DFT results

Within PBE0-D3(BJ), gaseous InMe2(OtBu) is found to have an In-L bond length (L bound through C) of 2.139 Å, an In-L bond length (L bound through O) of 2.007 Å, an IAO net atomic charge on the central indium atom of 1.09 e and a q_Bader(In), central atom of 1.39 e.

gaseous InMe2(SiCl3) (name: dimethyl(trichlorosilyl)indium) was studied in ωB97X-D3(BJ), where its indium–carbon distance (centre to ligand) equals 2.139 Å, its r(In-Si) equals 2.553 Å, its θ_C-In-C equals 127 deg, its smallest angle between In–C and In–Si bonds at the same In atom equals 116 deg and its ∠(C–In–Si)_max equals 118 deg.

Within ωB97X-D3(BJ), gas-phase ligand exchange between InF3 and Al(C2H5)3 to form In(C2H5)F2 and Al(C2H5)2F is found to have a distance between the newly bonded In and C atoms in the first product of 2.12 Å, a Mayer bond order (MBO) of the newly formed In–C bond in the first product of 1.04, a first product's Hirshfeld charge on indium of 0.78 e, a d(Al–F) of the new bond in the second product of 1.67 Å, a Mayer bond order of the second product's new aluminum–fluorine bond of 1.06 and a Hirshfeld charge on Al in the second product of 0.63 e.

the product complex of the gas-phase ligand exchange InCp + AlCl3 → InCl + AlCpCl2 (singlet) was studied in ωB97X-D3(BJ), where its length of the In–C bond that is cleaved in the reaction equals 5.37 Å, its Mayer bond order of the In–C bond broken in the reaction equals 0.00, its length of the Al–Cl bond that is cleaved in the reaction equals 2.25 Å, its Mayer bond order of the Al–Cl bond broken in the reaction equals 0.81, its r_In–Cl (bond formed during the reaction) equals 2.88 Å and its Mayer bond order of the In–Cl bond formed in the reaction equals 0.28.

Within ωB97X-D3(BJ), gaseous InMe2(NC4H8)⁻ (doublet, anion of: dimethyl(pyrrolidino)indium) is found to have an indium–carbon distance (centre to ligand) of 2.217 Å, a r(In-N) of 2.138 Å, a θ_C-In-C of 113 deg and a ∠C–In–N of 104 deg.

the product complex of the vapor-phase ligand redistribution In(CH3)3 + AlI3 → In(CH3)2I + Al(CH3)I2 (singlet) was studied in ωB97X-D3(BJ), where its length of the In–C bond that is cleaved in the reaction equals 4.31 Å, its Mayer bond order of the In–C bond broken in the reaction equals 0.00, its length of the Al–I bond that is cleaved in the reaction equals 2.61 Å, its Mayer bond order of the Al–I bond broken in the reaction equals 0.73, its r_In–I (bond formed during the reaction) equals 2.85 Å and its Mayer bond order of the In–I bond formed in the reaction equals 0.52.

Within PBE0-D3(BJ), gaseous [InMe2Cl]2 is found to have an In-L bond length (L bound through C) of 2.133 Å, an In-L bond length (L bound through Cl) of 2.585 Å, an IAO net atomic charge on the central indium atom of 0.94 e, a q_Bader(In), central atom of 1.35 e and an interatomic distance between the two central atoms of 3.734 Å.

gaseous In(CH2SiMe3)Cl2⁻ (doublet, anion of: dichloro(trimethylsilylmethyl)indium) was studied in ωB97X-D3(BJ), where its indium–carbon distance (centre to ligand) equals 2.202 Å, its shortest center-to-ligand In-Cl distance equals 2.464 Å, its longest centre–ligand distance r_max(In–Cl) equals 2.469 Å, its smallest angle between In–C and In–Cl bonds at the same In atom equals 103 deg, its ∠(C–In–Cl)_max equals 110 deg and its θ_Cl-In-Cl equals 105 deg.

gaseous InEt2(hmds) (hmds: bis(trimethylsilyl)amido) was studied in PBE0-D3(BJ), where its In-L bond length (L bound through C) equals 2.160 Å, its In-L bond length (L bound through N) equals 2.107 Å, its IAO net atomic charge on the central indium atom equals 1.00 e and its q_Bader(In), central atom equals 1.34 e.